Relaxed structures from a DFT study of the reaction MoO2F2* → MoOF2* + O* on Mo(110) precovered with 10.7 NH per nm²

They can include metastable forms and reference structures, such as a clean host or a free molecule. Learned potentials proposed many of the starting structures, and made any amorphous part.

A slab (H12Mo64N12), relaxed in rev-vdW-DF2 with the first 32 atoms held:
88
Lattice="10.9074 0 0 -3.6358 10.2836 0 0 0 22.5" pbc="T T F"
Mo 0 0 6
Mo 2.727 0 6
Mo 5.454 0 6
Mo 8.181 0 6
Mo -0.909 2.571 6
Mo 1.818 2.571 6
Mo 4.545 2.571 6
Mo 7.272 2.571 6
Mo -1.818 5.142 6
Mo 0.909 5.142 6
Mo 3.636 5.142 6
Mo 6.363 5.142 6
Mo -2.727 7.713 6
Mo 0 7.713 6
Mo 2.727 7.713 6
Mo 5.454 7.713 6
Mo 0.909 1.285 8.226
Mo 3.636 1.285 8.226
Mo 6.363 1.285 8.226
Mo 9.089 1.285 8.226
Mo 0 3.856 8.226
Mo 2.727 3.856 8.226
Mo 5.454 3.856 8.226
Mo 8.181 3.856 8.226
Mo -0.909 6.427 8.226
Mo 1.818 6.427 8.226
Mo 4.545 6.427 8.226
Mo 7.272 6.427 8.226
Mo -1.818 8.998 8.226
Mo 0.909 8.998 8.226
Mo 3.636 8.998 8.226
Mo 6.363 8.998 8.226
Mo 0.072 0.003 10.447
Mo 2.812 0.015 10.435
Mo 5.53 0.004 10.44
Mo 8.245 0.001 10.449
Mo 1.837 2.575 10.442
Mo 4.575 2.567 10.442
Mo 7.293 2.557 10.441
Mo 3.558 5.146 10.437
Mo 2.766 7.704 10.439
Mo -0.907 2.571 10.451
Mo 6.317 5.124 10.49
Mo 0.851 5.153 10.468
Mo -2.698 7.663 10.508
Mo 0.052 7.688 10.482
Mo 5.458 7.688 10.455
Mo 9.058 5.143 10.557
Mo 2.693 3.752 12.563
Mo 5.275 3.838 12.596
Mo -1.398 9.018 12.644
Mo 1.004 1.201 12.728
Mo 3.685 1.223 12.717
Mo -0.004 3.688 12.72
Mo 4.152 6.374 12.722
Mo 1.355 9.014 12.669
Mo 4.042 9.027 12.691
Mo 6.742 9.024 12.662
Mo 9.198 1.238 12.761
Mo 6.445 1.277 12.754
Mo 8.061 3.769 12.778
Mo 1.4 6.32 12.778
Mo 6.878 6.39 12.778
Mo -1.361 6.312 12.969
N -0.026 7.825 13.721
N -2.741 7.858 13.728
N 2.719 7.681 13.756
N 5.44 7.714 13.776
N 2.346 0.321 13.993
N 7.787 0.33 14.006
N 10.55 0.306 14
N 5.041 0.36 13.979
N 9.445 2.873 13.995
N 6.524 2.967 13.959
N 0.137 5.236 14.043
N 8.098 5.324 14.104
H 2.721 7.729 14.786
H 0.026 7.819 14.752
H 5.403 7.763 14.805
H 8.131 7.841 14.758
H 2.382 0.264 15.017
H 5.052 0.327 15.005
H 7.831 0.341 15.032
H 10.606 0.291 15.025
H 9.491 2.875 15.022
H 6.486 3.002 14.985
H 0.146 5.093 15.06
H 8.091 5.209 15.127
